Calculated properties

1. Mg2LaSi2 (space group I4/mmm), As substituting for Si, 10% As: AM05 N(E) within ~0.4 eV of EF 0.420 states/eV per atom
2. cubic RuPdGaAl (space group F4̄3m): r²SCAN N(E) within ~0.4 eV of EF 0.360 states/eV per atom
3. rhombohedral Ba₆PtAu₂Zn (space group R3), neutral vacancy on the Au sublattice (V_Au) (next to 1 Zn), 30-atom cell: HSE03 N(E) within ~0.4 eV of EF 0.740 states/eV per atom
4. trigonal Ti₃Fe₈Al (space group P3m1), Ti-site Ta (Ta_Ti) (next to 1 Al, 12 Fe and 3 Ti), 1 in 9: HSE (remark: doubtful) N(E) within ~0.4 eV of EF 0.362 states/eV per atom, spin polarisation near the Fermi level -5.67 %, net spin magnetization integrated over the cell 47.4 μB, largest on-site spin moment 2.743 μB